Calculated properties

CoNiSi2 (space group Pmm2); GGA-PBEsol; net magnetic moment μ: 0.08 μ_B/atom
CoAg2Ni (space group Pmm2), at 12 GPa; EAM (force field); mean atomic volume: 13.3 Å3/atom
A15 Mo3Si (space group Pm-3n); GGA-PBE (remark: doubtful); DOS at the Fermi level: 0.514 states/eV per atom
HfSSe (space group P2/m); MACE-MPA-0+D3(BJ) (machine-learned potential); mean atomic volume: 22.6 Å3/atom
CuBiNF (space group P3m1), at the lattice parameters of CuInNF; HSEsol; calculated band gap Eg: 0.52 eV
Y3Cu2 (space group P6_3/m); GGA-PBEsol; a: 7.494 angstrom; cell parameter along the c axis: 4.748 angstrom; ρ: 5.664 g/cm³; mean NN distance: 2.761 angstrom; d_min(Y–first shell): 2.858 angstrom; distance from Y to its farthest first-shell neighbor: 3.591 angstrom
La2AuCoSb4 (space group P-4m2), -0.75% biaxial strain in the (001) plane; DFT-LDA; calculated band gap Eg: 0.00 eV
CsNaCd8P6 (space group Pmmm); GGA-PBE; ρ: 4.978 g/cm³; mean NN distance: 2.804 angstrom; a: 4.448 angstrom; unit cell dimension b: 8.898 angstrom; cell parameter along the c axis: 10.46 angstrom; mean first-shell distance ⟨R⟩ for the P site: 2.735 angstrom
IrMoO5 (space group Amm2), (001) in-plane biaxial strain of +4.5%; GGA-PBE; mean atomic volume: 14.2 Å3/atom
RhCo (space group R-3m), (0001) in-plane biaxial strain of +1.5%; CHGNet 0.3.0 (machine-learned potential); mean atomic volume: 12.9 Å3/atom
Nb2Si3C5 (space group R3m), +2% strain along the [0001] axis, no transverse cell relaxation; GGA-PBE; density of states within about 0.2 eV of the Fermi energy: 0.407 states/eV per atom
ordered MnS0.5Te0.5 (space group R-3m), +2.4% strain along the [0001] axis, no transverse cell relaxation; GGA-PBEsol; net magnetic moment μ: 0.00 μ_B/atom